Within r2SCAN, a Zn atom (bonded to 4 O; 3.18 Å from the defect) at an O vacancy (charge +2; the missing O was bonded to 1 In and 3 Zn; nearest metals Zn at 2.0 Å, Zn at 2.5 Å, In at 2.5 Å, Zn at 2.9 Å and Zn at 3.2 Å) in low-density non-crystalline InGaZnO4 (mass density 4.75 g/cm³) (remark: not checked against measurements; a learned potential made the glass; without the cell's charged background, about 0.2 eV higher per unit of positive charge; with the core hole its sign may differ) is found to have a ΔEB(Zn 1s, initial state) with respect to the pristine-film Zn average of 0.18 eV and an initial-state Zn 1s core-level binding energy shift relative to the same atom in the defect-free structure of 0.00 eV.
A Zn atom (bonded to 4 O; 3.93 Å from the defect) (the higher in shift of 2 such) at an O vacancy holding one H (charge +1; as H on metal; the missing O was bonded to 1 Ga and 3 Zn; nearest metals Zn at 1.7 Å, Zn at 2.1 Å, Zn at 2.2 Å, Ga at 3.0 Å and Zn at 3.4 Å) in amorphous gallium zinc oxide with an atomic Ga:Zn ratio of 1:5 was studied in r2SCAN (remark: not checked against measurements; a learned potential made the glass; without the cell's charged background, about 0.2 eV higher per unit of positive charge; with the core hole its sign may differ), where its ΔEB(Zn 1s, initial state) with respect to the pristine-film Zn average equals -0.11 eV and its initial-state Zn 1s core-level binding energy shift relative to the same atom in the defect-free structure equals -0.08 eV.
A Zn atom (bonded to 4 O; 2.80 Å from the defect) at an O vacancy holding one H (charge -1; as H on metal; the missing O was bonded to 1 Ga and 3 Zn; nearest metals Zn at 1.7 Å, Ga at 2.1 Å, Zn at 2.5 Å, Zn at 2.8 Å and In at 2.8 Å) in amorphous In-Ga-Zn-O (In:Ga:Zn = 2:1:2) was studied in r2SCAN (remark: not checked against measurements; a learned potential made the glass; it may ionize in a larger cell; metals trap two of the electrons, and in HSE06 such forms are almost never as stable as charge +1; without the cell's charged background, about 0.2 eV higher per unit of positive charge; with the core hole its sign may differ), where its ΔEB(Zn 1s, initial state) with respect to the pristine-film Zn average equals 0.39 eV and its initial-state Zn 1s core-level binding energy shift relative to the same atom in the defect-free structure equals 0.21 eV.
A Zn atom (bonded to 4 O; 2.21 Å from the defect) at interstitial H (charge -1; as a hydroxyl; nearest metals Zn at 2.2 Å, Ga at 2.2 Å, In at 2.7 Å, Zn at 2.8 Å and Ga at 3.1 Å) in amorphous In-Ga-Zn-O (In:Ga:Zn = 1:2:1) was studied in r2SCAN (remark: not checked against measurements; a learned potential made the glass; metals trap two of the electrons, and in HSE06 such forms are almost never as stable as charge +1; without the cell's charged background, about 0.2 eV higher per unit of positive charge; with the core hole its sign may differ), where its ΔEB(Zn 1s, initial state) with respect to the pristine-film Zn average equals -0.07 eV and its initial-state Zn 1s core-level binding energy shift relative to the same atom in the defect-free structure equals 0.39 eV.